{"formula": "B5Bi2As2Sb", "sg": "R3m", "xc": "r2SCAN+SOC", "theoretical E_gap [eV]": 0.30}
{"formula": "Sc2Mn2NiRh3", "sg": "Fmmm", "xc": "r2SCAN", "theoretical E_gap [eV]": 0.00}